Formula & Symmetry & Case & Method & Remark & Result & observed \\
\hline
VPdS$_2$ & No. 187 & - & DFT-PBEsol & - & elastic constant C$_{13}$ 74.87 GPa; elastic constant C$_{33}$ 504.7 GPa; elastic constant C$_{44}$ 33.96 GPa; VRH Poisson's ratio 0.298; longitudinal wave velocity of the polycrystalline aggregate 5.918 km/s; S-wave velocity of the polycrystalline material 3.172 km/s & - \\
C$_2$H$_3$AgClN & No. 11 & P = 1.5 GPa & SG4 & - & harmonic average of the effective mass of holes over crystal directions 2.381 mₑ & - \\
TaGe$_2$ & No. 129 & - & hybrid DFT (HSE06) & - & calculated band gap E$_g$ 0.00 eV & TaGe2 (C40, P6222): band gap 0 eV (a metal, no gap) \\
KLaRu$_2$O$_6$ & No. 123 & - & SevenNet-l3i5 (machine-learned potential) & without LO-TO splitting & highest optical phonon frequency at Γ 583 cm⁻¹ & - \\